[r2SCAN] orthorhombic Ca3Pt2Cu2Si4 [No. 71]: mass density = 6.08 g/cm³, cohesive energy per atom = 4.75 eV per atom, density of states at the Fermi level = 0.43 per eV per atom